Simulation summary

DFT-PBE predicts that tetragonal CoNiSi4 in I41/amd (+1.6% [110] uniaxial strain) has a lattice constant a of 5.433 Å, a length of lattice vector c of 10.63 Å, a mass density of 4.868 g/cm3, an average distance from each atom to its closest neighbor of 2.321 Å, a min. Si–1NN distance of 2.317 Å and a distance from Si to its farthest first-shell neighbor of 2.356 Å.

DFT-PBE predicts that orthorhombic ordered In0.25Ga0.75As0.5Sb0.5 in Cmm2 (under biaxial strain of +2% in the (001) plane) has a lattice constant a of 8.767 Å, a unit cell dimension b of 8.809 Å, a length of lattice vector c of 5.991 Å, a mass density of 5.148 g/cm3, an average distance from each atom to its closest neighbor of 2.615 Å and a min. In–1NN distance of 2.695 Å.